monoclinic K<sub>2</sub>MoO<sub>2</sub>(P<sub>2</sub>O<sub>7</sub>) (C2/c) by r2SCAN -> K 3p orbital occupancy per atom 6.0, centre of gravity of the occupied K 3p states with respect to the top of the valence band -10.64 eV, Mo 4d orbital occupancy per atom 3.4, centre of gravity of the occupied Mo 4d states with respect to the top of the valence band -3.93 eV, P 3p orbital occupancy per atom 1.1, centre of gravity of the occupied P 3p states with respect to the top of the valence band -4.93 eV
monoclinic NaTlBaO<sub>3</sub> (C2/c) by r2SCAN -> mean Bader basin volume V<sub>Bader</sub> of Na 8.2 Å³, mean Bader basin volume V<sub>Bader</sub> of Tl 18.1 Å³, mean Bader basin volume V<sub>Bader</sub> of Ba 24.1 Å³, mean Bader basin volume V<sub>Bader</sub> of O 15.8 Å³